DFT results

Crystal; Symmetry; Case; Functional; Remark; Result
Zr2W; C2/m; -; r²SCAN; -; average volume per atom 20.4 Å^3/atom
CuCNTe; R3m; -; WC; -; average volume per atom 23.6 Å^3/atom
K2ScInCl6; R-3; -; r²SCAN; -; "calculated density 2.425 g/cm³; mean nearest-neighbor separation 2.689 angstrom; lattice parameter a 7.774 angstrom; c-axis length 17.69 angstrom; average distance d_avg from K to the 9 nearest atoms 3.545 angstrom"
In₂CoSn; P6₃/mmc, no. 194; -; r2SCAN+SOC; -; "D(E) averaged from about 0.2 eV below to about 0.2 eV above EF 0.448 states/eV per atom; largest on-site spin moment 1.228 μB; maximum magnitude of the site-projected orbital moment 0.069 μB"
CuAu₃Sn₄Sb₄; P4̄3m, no. 215; -; HSE06; -; calculated electronic band gap 0.00 eV
Ga₂AlB₂P₅; Cm, no. 8; -; r²SCAN; without LO-TO splitting; highest optical phonon frequency at Γ 686 cm^-1
Sn₃C₂Si₃; P3m1, no. 156; -; r²SCAN; -; enthalpy of formation 0.26 eV per atom
Cu₂HgSiSeTe₃; Cm, no. 8; -3.6% uniaxial strain along [100]; PET-OMAD-S (machine-learned potential); -; "total energy per atom referenced to zero strain 5.412 meV atom⁻¹; σ (uniaxial, tension positive) -1.890 GPa"
ScAlN₂; P4̄m2, no. 115; +1% biaxial strain in the (001) plane; LC-ωPBE; -; calculated electronic band gap 8.46 eV
PbGeTe₄; I422, no. 97; -0.5% biaxial strain in the (001) plane; OFR2; -; average volume per atom 29.9 Å^3/atom
Ti₄CoAg; P4/mmm, no. 123; -; r2SCAN+rVV10; -; average volume per atom 15.6 Å^3/atom
Bi₄SeTe₅; R3̄m, no. 166; +0.8% uniaxial strain along [1-100]; HSE06; -; calculated electronic band gap 0.67 eV
Sr₄SeTe₃; Cmmm, no. 65; on the lattice of Ba4SeTe3; CAM-B3LYP; -; calculated direct band gap 5.322 eV
Sr₂ZnPbS₄; P2/m, no. 10; -; LDA; -; average volume per atom 23.3 Å^3/atom
ZnHfO₃; R3c, no. 161; -; PBEsol; -; bulk modulus B0 180 GPa
FeRuSi₂; P4/mmm, no. 123; -; r²SCAN; -; bulk modulus B0 267 GPa
Sn₄CGe₃; P4̄m2, no. 115; -; LDA; doubtful: it includes the strain energy of another functional's geometry; enthalpy of formation 0.38 eV per atom
Mg₃Pt₂ZnSi₂; P3m1, no. 156; -; PET-OMat-S (machine-learned potential); -; average volume per atom 16.7 Å^3/atom
Ba2SrMn2O8; R-3m; -1.5% biaxial strain in the (0001) plane; HSE12; -; average volume per atom 14.7 Å^3/atom
NiCu₂Sn₂; P6̄m2, no. 187; on the lattice of PdCu2Sn2; r²SCAN; -; "mean nearest-neighbor separation 2.600 angstrom; Ni-site bond length averaged over the 11 nearest neighbours 2.752 angstrom"
Bi₂ScAlO₆; R3, no. 146; +1.5% biaxial strain in the (0001) plane, other dimensions held; PET-OMAD-S (machine-learned potential); -; "total energy per atom referenced to zero strain 5.704 meV atom⁻¹; half-trace of the in-plane stress tensor (compression negative) 4.836 GPa"
RbMgAuS₂; Cmme, no. 67; -; PBEsol; without LO-TO splitting; highest optical phonon frequency at Γ 370 cm^-1
Rb₂TeBr₄; I4/mmm, no. 139; on the lattice of Rb2SeBr4; evGW0@PBEsol; -; calculated direct band gap 4.236 eV
Mo₅Al; Cmmm, no. 65; on the lattice of Nb5Al; PBEsol; -; "D(E) averaged from about 0.2 eV below to about 0.2 eV above EF 1.015 states/eV per atom; direction-averaged Drude plasma frequency 4.289 eV; product of resistivity and electron mean free path, averaged over directions 10.19 10⁻¹⁶ Ω m²"
Y₃Fe₂In; P4/mmm, no. 123; -; r²SCAN; doubtful: it relaxed to a cell whose proportions differ from the given one's by over 8%; lowest zone-centre optic mode frequency (negative when imaginary) 58.89 cm^-1
Rb4Se3S; P3m1; -; PBE0; -; "c33 14.61 GPa; c44 8.29 GPa; νH 0.255; isotropic aggregate VP 2.666 km/s; vt (polycrystal) 1.528 km/s; Debye temperature from elastic constants 150.1 K"
CdZn₄Te₅; Imm2, no. 44; -; PBEsol; doubtful; "average electronic part of the relative permittivity 9.087; average κL at room temperature 7.734 W/(m K); mean phonon thermal conductivity κph at room temperature, excluding phonon-isotope scattering 7.908 W/(m K); direction-averaged n(0) 3.014"
Zr₃TaN; Pm3̄m, no. 221; -; LDA; -; D(E) averaged from about 0.2 eV below to about 0.2 eV above EF 0.585 states/eV per atom
LiCd₂GaTe₄; I4̄2m, no. 121; -; HSE06; -; calculated electronic band gap 2.08 eV
AgLi₂LaP₂; P3̄m1, no. 164; +3% uniaxial strain along [0001]; evGW0@r2SCAN; -; calculated electronic band gap 0.59 eV
Nb2Ru3; I4/mmm; -; SCAN+rVV10; -; average volume per atom 15.4 Å^3/atom
Hf2Pd2LiAg; Amm2; -; HSE06; without LO-TO splitting; highest optical phonon frequency at Γ 469 cm^-1